DFT results

PBEsol predicts that Hf_W (next to 10 Si) in W3MoGeSi7 in Amm2, No. 38 (1 out of 6) (remark: doubtful: it includes the strain energy of another functional's geometry) has a substitution energy E_sub of -0.1 eV.